Simulation summary

rhombohedral Cd3S2Se in R3m | N12 | elastic stiffness constant C33: 91.15 GPa | elastic stiffness constant C44: 13.57 GPa | ν_VRH: 0.359 | longitudinal wave velocity of the polycrystalline aggregate: 3.907 km s⁻¹ | polycrystalline transverse sound velocity: 1.833 km s⁻¹ | Debye temperature from elastic constants: 207.3 K